Simulation summary

In6GaTe4Se3 (space group Cm)
functional: LAK
electronic DOS in a window of about ±0.4 eV centered on the Fermi energy: 0.354 states/eV per atom

Fe5Pt5Pd2, (100)-oriented slab, thickness ≈ 12 Å, indices referred to the ordered cell, Co substituted for the outermost Fe
functional: DFT-HSE06
computed band-gap energy: 0.00 eV